{"compound": "HF with trifluoroacetic acid, 265 °C, 15000 Pa", "method": "B3LYP-D3(BJ)", "remark": "the pressure is the additive's, beside 1,000 Pa of HF", "helper's saddle energy on oxide [eV]": 0.26}